compound; symmetry; method; remark; electron effective mass [m_e]
LaTaO4 (lanthanum tantalate); No. 115; GGA-PBEsol; doubtful; 0.83